{"formula": "cubic Y2O3", "sg": "Ia-3", "case": "F on O's site, charge -1", "xc": "r2SCAN", "Y QTAIM charge (single atom, 1.9 Å from the defect centre, lower-valued of 2 site types there) [e]": 2.04, "Y QTAIM charge (single atom, 1.9 Å from the defect centre, higher-valued of 2 site types there) [e]": 2.11, "net atomic charge from Bader analysis for one O atom 2.7 Å from the center of the defect [e]": -1.46, "average Bader charge of 3 O atoms 2.9 Å from the defect center [e]": -1.45, "net atomic charge from Bader analysis for one Y atom 3.1 Å from the center of the defect [e]": 2.03, "net atomic charge from Bader analysis for one Y atom 3.2 Å from the center of the defect [e]": 2.23}